DFT results

When Fe6CoPd (Amm2) (+1.5% shear strain between [100] and [010]) is calculated with MACE-MPA-0 (machine-learned potential), the strain energy E$_{s}$ is 1.057 meV/atom and the shear component of the stress tensor is 1.827 GPa.
We ran DFT-PBE on AlSb (Pmmn) (+1.6% equibiaxial strain in (100), other strain components zero) and found that its density of states N(E) averaged over approximately E$_{F}$ ± 0.2 eV is 0.518 states/eV per atom, its mean Fermi velocity ⟨v$_{F}$⟩ is 7.206 10⁵ m/s, its strain energy E$_{s}$ is 4.682 meV/atom and its mean in-plane normal stress in the tension-positive convention is 1.846 GPa.